First-principles data

rev-vdW-DF2 gives solid Mg(C14H29N2Si)2 (C14H29N2Si has SMILES C[Si](C)(CN1CCCCC1)[N-]C1CCCCC1) (crystalline molecular solid, P2/c symmetry, primitive-cell Z = 4) (remark: this method missed its lab check on differences between like compounds; this functional's sublimation energies depend on the pseudopotentials) a static sublimation energy without vibrational contributions of 176.4 kJ mol⁻¹, a ΔH_subl at 298 K (est., static energy less 2RT) of 171.4 kJ mol⁻¹, an energy required to separate the crystal into isolated molecules frozen at their crystal geometry of 182.7 kJ mol⁻¹ and a ΔE_relax (isolated molecule, crystal geometry → optimized geometry) of -6.3 kJ mol⁻¹.

PBE0-D4//rev-vdW-DF2 gives solid Cd(C12H28NP2Te2)2 (C12H28NP2Te2 has SMILES CC(C)P(=[Te])(N=P([Te-])(C(C)C)C(C)C)C(C)C) (molecular crystal, space group P-1, 4 formula units per primitive cell) (remark: the same calculation in rev-vdW-DF2 missed its lab check on differences between like compounds) a static sublimation energy without vibrational contributions of 194.6 kJ mol⁻¹, a ΔH_subl at 298 K (est., static energy less 2RT) of 189.6 kJ mol⁻¹ and a D4 term of the sublimation energy excluding zero-point and thermal effects of 206.4 kJ mol⁻¹.

r²SCAN-D4//rev-vdW-DF2 predicts that solid Zr(C17H29)(C7H7) (C17H29 has SMILES CC(C)(C)c1cc(C(C)(C)C)[c-](C(C)(C)C)c1, C7H7 has SMILES C1=CC=C[CH-]C=C1) (crystalline molecular solid, P21/c symmetry, primitive-cell Z = 4) (remark: the same calculation in rev-vdW-DF2 missed its lab check on differences between like compounds) has a static sublimation energy without vibrational contributions of 113.7 kJ mol⁻¹, a ΔH_subl at 298 K (est., static energy less 2RT) of 108.7 kJ mol⁻¹ and a D4 term of the sublimation energy excluding zero-point and thermal effects of 81.3 kJ mol⁻¹.

PBE0-D4//rev-vdW-DF2 predicts that the sublimation of 2 mol of solid BiBr₃ to 1 mol of gaseous Bi₂Br₆ (layered C2/m structure, 2 f.u. per primitive cell) (remark: the same calculation in rev-vdW-DF2 missed its lab check on differences between like compounds) has a static sublimation energy without vibrational contributions of 223.8 kJ mol⁻¹ and a ΔH_subl at T = 298 K of 219.1 kJ mol⁻¹.

r²SCAN+rVV10//rev-vdW-DF2 predicts that the sublimation 1/2 Y2(OtBu)2(C5H5)4(s) → YC14H19O(g) (P21/c molecular solid, 2 f.u. in each primitive cell, hypothetical packing borrowed from the analogous erbium compound) (remark: the same calculation in rev-vdW-DF2 missed its lab check on differences between like compounds) has a static sublimation energy without vibrational contributions of 192.6 kJ mol⁻¹ and a ΔH_subl at T = 298 K of 183.6 kJ mol⁻¹.

r²SCAN+rVV10//rev-vdW-DF2 gives solid Os(C11H17)(C7H5F6) (C11H17 has SMILES CCc1c(C)c(C)[c-](C)c1C, C7H5F6 has SMILES C=C(C=C([CH2-])C(F)(F)F)C(F)(F)F) (molecular crystal, space group P21, Z = 2 per primitive cell, hypothetical packing taken from the Ru analogue) (remark: the same calculation in rev-vdW-DF2 missed its lab check on differences between like compounds) a static sublimation energy without vibrational contributions of 124.0 kJ mol⁻¹ and a ΔH_subl at 298 K (est., static energy less 2RT) of 119.0 kJ mol⁻¹.

rev-vdW-DF2 predicts that solid Hf(C9H19O4Si2)2(OSiMe3)2 (C9H19O4Si2 has SMILES C[Si](C)(C)OC(=O)C=C([O-])O[Si](C)(C)C) (C2/c molecular solid, 2 f.u. in each primitive cell, hypothetical packing borrowed from the analogous zirconium compound) (remark: this method missed its lab check on differences between like compounds; this functional's sublimation energies depend on the pseudopotentials) has a static sublimation energy without vibrational contributions of 167.7 kJ mol⁻¹, a ΔH_subl at T = 298 K of 163.3 kJ mol⁻¹, an energy required to separate the crystal into isolated molecules frozen at their crystal geometry of 180.7 kJ mol⁻¹ and a ΔE_relax (isolated molecule, crystal geometry → optimized geometry) of -13.0 kJ mol⁻¹.

PBE0-D4//rev-vdW-DF2 gives solid Lu(diglyme)(hfac)3 (molecular crystal, space group Pna21, 4 formula units per primitive cell, hypothetical packing copied from the Tb analogue) (remark: the same calculation in rev-vdW-DF2 missed its lab check on differences between like compounds) a static sublimation energy without vibrational contributions of 120.7 kJ mol⁻¹, a ΔH_subl at 298 K (est., static energy less 2RT) of 115.7 kJ mol⁻¹ and a D4 term of the sublimation energy excluding zero-point and thermal effects of 122.8 kJ mol⁻¹.